| Crystal | Symmetry | Functional | Result |
|---|---|---|---|
| AlPd$_3$Ca$_3$ | Cmcm | r²SCAN | Ca 3d partial density of states at the Fermi level per eV per Ca atom 0.31; Pd 4d partial density of states at the Fermi level per eV per Pd atom 0.18; Al 3p partial density of states at the Fermi level per eV per Al atom 0.73 |
| In$_3$YLa | Cmcm | r²SCAN | La 5d partial density of states at the Fermi level per eV per La atom 0.76; La 4f partial density of states at the Fermi level per eV per La atom 0.086; Y 4d partial density of states at the Fermi level per eV per Y atom 0.98; In 5s partial density of states at the Fermi level per eV per In atom 0.027; In 5p partial density of states at the Fermi level per eV per In atom 0.25 |
| AuCoTa | I4mm | r²SCAN | Ta 5d partial density of states at the Fermi level per eV per Ta atom 0.30; Co 3d partial density of states at the Fermi level per eV per Co atom 0.15; Au 5d partial density of states at the Fermi level per eV per Au atom 0.029 |
| Y$_6$TeSe$_2$S$_3$ | C2/m | r²SCAN | Y 4d partial density of states at the Fermi level per eV per Y atom 0.54; Te 5s partial density of states at the Fermi level per eV per Te atom 0.004; Te 5p partial density of states at the Fermi level per eV per Te atom 0.068; Se 4p partial density of states at the Fermi level per eV per Se atom 0.056; S 3p partial density of states at the Fermi level per eV per S atom 0.035 |
| Sn$_2$PtMg | P2$_1$/m | r²SCAN | Pt 5d partial density of states at the Fermi level per eV per Pt atom 0.22; Sn 5s partial density of states at the Fermi level per eV per Sn atom 0.13; Sn 5p partial density of states at the Fermi level per eV per Sn atom 0.23 |
| Mo$_8$V | I4/mmm | r²SCAN | V 3d partial density of states at the Fermi level per eV per V atom 0.52; Mo 4d partial density of states at the Fermi level per eV per Mo atom 0.37 |
| AlCo$_8$Y$_3$ | R3m | r²SCAN | Y 4d partial density of states at the Fermi level per eV per Y atom 0.45; Co 3d partial density of states at the Fermi level per eV per Co atom 1.07; Al 3p partial density of states at the Fermi level per eV per Al atom 0.64 |
| CuNiSr$_2$Ge$_4$ | Amm2 | r²SCAN | Sr 4d partial density of states at the Fermi level per eV per Sr atom 0.31; Ni 3d partial density of states at the Fermi level per eV per Ni atom 0.53; Cu 3d partial density of states at the Fermi level per eV per Cu atom 0.17; Ge 4s partial density of states at the Fermi level per eV per Ge atom 0.045; Ge 4p partial density of states at the Fermi level per eV per Ge atom 0.37 |
| AlCr$_2$V$_3$ | P4/mmm | r²SCAN | V 3d partial density of states at the Fermi level per eV per V atom 0.89; Cr 3d partial density of states at the Fermi level per eV per Cr atom 0.39; Al 3p partial density of states at the Fermi level per eV per Al atom 0.12 |
| Au$_2$NiLa$_6$N | P2$_1$/c | r²SCAN | La 5d partial density of states at the Fermi level per eV per La atom 0.96; La 4f partial density of states at the Fermi level per eV per La atom 0.083; Ni 3d partial density of states at the Fermi level per eV per Ni atom 0.24; Au 5d partial density of states at the Fermi level per eV per Au atom 0.061; N 2p partial density of states at the Fermi level per eV per N atom 0.085 |
| Al$_3$Zn$_2$Ag$_3$ | P$\bar{1}$ | r²SCAN | Ag 4d partial density of states at the Fermi level per eV per Ag atom 0.054; Zn 3d partial density of states at the Fermi level per eV per Zn atom 0.009; Al 3p partial density of states at the Fermi level per eV per Al atom 0.27 |
| Al$_3$Au$_4$Hf | R$\bar{3}$m | r²SCAN | Hf 5d partial density of states at the Fermi level per eV per Hf atom 0.67; Au 5d partial density of states at the Fermi level per eV per Au atom 0.077; Al 3p partial density of states at the Fermi level per eV per Al atom 0.25 |
| GaRh$_4$La$_2$As$_3$ | P$\bar{4}$m2 | r²SCAN | As 4p partial density of states at the Fermi level per eV per As atom 0.37 |
| La3Pd2In9 | Immm | r²SCAN | La 5d partial density of states at the Fermi level per eV per La atom 0.71; La 4f partial density of states at the Fermi level per eV per La atom 0.070; Pd 4d partial density of states at the Fermi level per eV per Pd atom 0.17; In 5s partial density of states at the Fermi level per eV per In atom 0.055; In 5p partial density of states at the Fermi level per eV per In atom 0.17 |
| La3Au2Zn | P4/mmm | r²SCAN | La 5d partial density of states at the Fermi level per eV per La atom 1.04; La 4f partial density of states at the Fermi level per eV per La atom 0.12; Au 5d partial density of states at the Fermi level per eV per Au atom 0.077; Zn 3d partial density of states at the Fermi level per eV per Zn atom 0.022 |
| In$_3$Pd$_3$Mg$_2$ | P6$_3$/mcm | r²SCAN | Pd 4d partial density of states at the Fermi level per eV per Pd atom 0.11; In 5s partial density of states at the Fermi level per eV per In atom 0.047; In 5p partial density of states at the Fermi level per eV per In atom 0.27 |
| Sn$_3$PdSr$_3$ | C2/m | r²SCAN | Sr 4d partial density of states at the Fermi level per eV per Sr atom 0.27; Pd 4d partial density of states at the Fermi level per eV per Pd atom 0.27; Sn 5s partial density of states at the Fermi level per eV per Sn atom 0.021; Sn 5p partial density of states at the Fermi level per eV per Sn atom 0.38 |
| RhMn$_4$Hf$_5$ | P4/mmm | r²SCAN | Hf 5d partial density of states at the Fermi level per eV per Hf atom 0.52; Mn 3d partial density of states at the Fermi level per eV per Mn atom 0.78; Rh 4d partial density of states at the Fermi level per eV per Rh atom 0.34 |
| InAuZrSc | P4mm | r²SCAN | Sc 3d partial density of states at the Fermi level per eV per Sc atom 1.01; Zr 4d partial density of states at the Fermi level per eV per Zr atom 1.30; Au 5d partial density of states at the Fermi level per eV per Au atom 0.10; In 5s partial density of states at the Fermi level per eV per In atom 0.029; In 5p partial density of states at the Fermi level per eV per In atom 0.23 |
| Ag$_4$TiSc$_5$ | P4/mmm | r²SCAN | Sc 3d partial density of states at the Fermi level per eV per Sc atom 0.86; Ti 3d partial density of states at the Fermi level per eV per Ti atom 0.70; Ag 4d partial density of states at the Fermi level per eV per Ag atom 0.062 |
| ZnAu$_5$Ag$_2$ | I4/mmm | r²SCAN | Ag 4d partial density of states at the Fermi level per eV per Ag atom 0.043; Au 5d partial density of states at the Fermi level per eV per Au atom 0.090; Zn 3d partial density of states at the Fermi level per eV per Zn atom 0.005 |
| AgPt$_5$P$_2$ | Immm | r²SCAN | Pt 5d partial density of states at the Fermi level per eV per Pt atom 0.41; Ag 4d partial density of states at the Fermi level per eV per Ag atom 0.037; P 3p partial density of states at the Fermi level per eV per P atom 0.43 |
| ordered Sr$_{0.5}$Ca$_{0.5}$Ge$_2$ | Immm | r²SCAN | Sr 4d partial density of states at the Fermi level per eV per Sr atom 0.28; Ca 3d partial density of states at the Fermi level per eV per Ca atom 0.21; Ge 4s partial density of states at the Fermi level per eV per Ge atom 0.062; Ge 4p partial density of states at the Fermi level per eV per Ge atom 0.27 |
| ordered Mn$_5$Ge$_{1.5}$Si$_{1.5}$ | P$\bar{6}$2m | r²SCAN | Mn 3d partial density of states at the Fermi level per eV per Mn atom 0.44; Ge 4s partial density of states at the Fermi level per eV per Ge atom 0.017; Ge 4p partial density of states at the Fermi level per eV per Ge atom 0.15; Si 3p partial density of states at the Fermi level per eV per Si atom 0.15 |
| Sr2Pt3Cu | R-3m | r²SCAN | Sr 4d partial density of states at the Fermi level per eV per Sr atom 0.38; Pt 5d partial density of states at the Fermi level per eV per Pt atom 0.34; Cu 3d partial density of states at the Fermi level per eV per Cu atom 0.13 |
| Al$_3$Sr$_2$Si$_4$ | Cmce | r²SCAN | Sr 4d partial density of states at the Fermi level per eV per Sr atom 0.22; Al 3p partial density of states at the Fermi level per eV per Al atom 0.091; Si 3p partial density of states at the Fermi level per eV per Si atom 0.49 |
| Rh4Ge3P | Pm | r²SCAN | Rh 4d partial density of states at the Fermi level per eV per Rh atom 0.28; Ge 4s partial density of states at the Fermi level per eV per Ge atom 0.026; Ge 4p partial density of states at the Fermi level per eV per Ge atom 0.17; P 3p partial density of states at the Fermi level per eV per P atom 0.15 |
| Rh$_5$NiV$_6$ | Immm | r²SCAN | V 3d partial density of states at the Fermi level per eV per V atom 0.99; Ni 3d partial density of states at the Fermi level per eV per Ni atom 0.32; Rh 4d partial density of states at the Fermi level per eV per Rh atom 0.34 |
| InAuNi$_2$ | I$\bar{4}$m2 | r²SCAN | Ni 3d partial density of states at the Fermi level per eV per Ni atom 0.69; Au 5d partial density of states at the Fermi level per eV per Au atom 0.080; In 5s partial density of states at the Fermi level per eV per In atom 0.065; In 5p partial density of states at the Fermi level per eV per In atom 0.26 |
| Mn$_4$TaTi | F$\bar{4}$3m | r²SCAN | Ti 3d partial density of states at the Fermi level per eV per Ti atom 1.06; Ta 5d partial density of states at the Fermi level per eV per Ta atom 0.54; Mn 3d partial density of states at the Fermi level per eV per Mn atom 0.75 |
| RuFe | P4/mmm | r²SCAN | Fe 3d partial density of states at the Fermi level per eV per Fe atom 0.36; Ru 4d partial density of states at the Fermi level per eV per Ru atom 0.93 |
| Zn$_9$La$_2$Ca | R$\bar{3}$m | r²SCAN | Ca 3d partial density of states at the Fermi level per eV per Ca atom 0.62; La 5d partial density of states at the Fermi level per eV per La atom 1.23; La 4f partial density of states at the Fermi level per eV per La atom 0.15; Zn 3d partial density of states at the Fermi level per eV per Zn atom 0.011 |